Computed values

Crystal  Symmetry  Case  Theory  Remark  Result
trigonal Mg2HgZnS4  No. 156  external pressure of 2 GPa  GGA-PBEsol  without LO-TO splitting  highest Γ-point phonon frequency 393 cm^-1
tetragonal PtNi2Ga  No. 119  -  r2SCAN+rVV10  -  magnetic moment 0.23 Bohr magnetons per atom
monoclinic Li2ThGeSeS3  No. 6  -  revTPSS  -  hole conductivity effective mass (directional harmonic mean) 0.450 m_e
tetragonal Rb2VF4  No. 139  +1% equibiaxial strain in (001)  PBEsol+DMFT  -  largest long-lived d-shell local moment in the paramagnetic state 2.982 μB; maximum equal-time d-shell moment 3.012 μB
trigonal InAlSb2  No. 156  -  PET-OMAD-S (machine-learned potential)  -  volume 31.7 Å³/atom
In5N2P2As  R3m  +1.6% biaxial strain in the (0001) plane  GGA-PBEsol  -  lowest ω_opt(Γ) (< 0 if imaginary) 32.69 cm^-1
orthorhombic Cr2Ni  No. 69  fixed Nb2Ni cell  r²SCAN  -  DOS within ~0.2 eV of EF 1.441 states/eV per atom; mean carrier speed at the Fermi energy 2.080 10⁵ m/s
Ga2Al2AsSb3  R3m  -  GGA-PBEsol  -  elastic modulus C44 27.67 GPa; Poisson's ratio from the Hill-averaged bulk and shear moduli 0.266; empirically estimated Vickers hardness 4.623 GPa; polycrystalline longitudinal elastic wave velocity vl 4.471 km/s; transverse acoustic velocity vT in polycrystalline form 2.526 km/s; Debye temperature from elastic wave velocities 277.4 K
hexagonal MnGa2Al6  No. 189  -  HSE06  -  volume 15.5 Å³/atom
rhombohedral YTlSe2  No. 166  -  r²SCAN  without LO-TO splitting  highest Γ-point phonon frequency 198 cm^-1
Mg2InNbO6  R3  -  MACE-MPA-0 (machine-learned potential)  -  volume 11.7 Å³/atom
Sn7Se5Te2  R-3m  +2.25% shear strain between [11-20] and [0001]  SevenNet-0 (machine-learned potential)  -  strain energy Es 1.279 meV per atom; shear stress τ 0.748 GPa